{"compound": "Bi₄PdRh₃Sr₂", "space_group": "P4̄m2", "method": "r2SCAN+rVV10", "real dielectric function ε_1(633 nm)": -3.6, "imaginary part of the dielectric function at 633 nm": 9.8}